Q: What does PBE give for YAlGa2N4 (Cm)?
A: The formation energy is -0.60 eV per atom.

Q: What does r2SCAN give for Cd2HgZnTe4 (P3m1)?
A: The mean electron effective mass is 0.06 electron masses.

Q: What does MS2 give for a 2D slab of ZrSeTe (+1% biaxial strain in its plane)?
A: The energy relative to the unstrained cell is 0.723 meV/atom and the mean in-plane stress, positive in tension is 0.591 N/m.

Task: estimate the LDA result for ZrSi4C3Ge2 (R3m) (at 9 GPa) (remark: doubtful: the cells may differ in a second way, such as a distortion that only some of them made, so their differences needn't come from the stated change).
Answer: density of states within about 0.2 eV of the Fermi level 0.332 states/eV per atom